wurtzite Al0.75Y0.25N(0001) thin-film capacitor with its top and bottom Ni(111) electrodes shorted together, 8 cation planes thick, ordered alloy with zigzag chains of the rarer cation, fcc Ni strained to fit the film, abrupt single-domain model, planes counted from the interface that the polarization points away from
functional: r2SCAN+rVV10
remark: not checked against measurements
density of states at the Fermi level in cation plane 1: 0.021 per eV per cation
density of states at the Fermi level in cation plane 2: 0.0028 per eV per cation
density of states at the Fermi level in cation plane 3: 0.00027 per eV per cation
density of states at the Fermi level in cation plane 4: 7.4e-05 per eV per cation
density of states at the Fermi level in cation plane 5: 0.00016 per eV per cation
density of states at the Fermi level in cation plane 6: 0.00087 per eV per cation

wurtzite Al0.67Sc0.33N(0001) thin-film capacitor with its top and bottom Mo(110) electrodes shorted together, 8 cation planes thick, ordered alloy with zigzag chains of the rarer cation, bcc Mo strained to fit the film, abrupt single-domain model, with Pt in place of the metal of the electrode's first plane at its top interface, polarized toward the top interface, planes counted from the interface that the polarization points away from
functional: r2SCAN+rVV10
remark: not checked against measurements; an electrode reconstructed
density of states at the Fermi level in cation plane 1: 0.042 per eV per cation
density of states at the Fermi level in cation plane 2: 0.0043 per eV per cation
density of states at the Fermi level in cation plane 3: 0.00057 per eV per cation
density of states at the Fermi level in cation plane 4: 8.8e-05 per eV per cation
density of states at the Fermi level in cation plane 5: 0.00027 per eV per cation
density of states at the Fermi level in cation plane 6: 0.0012 per eV per cation